Formula & Space group & Functional & Effective mass of electrons [m_0] \\
\hline
C₇H₈S & P2₁, no. 4 & r²SCAN+rVV10 & 1.35 \\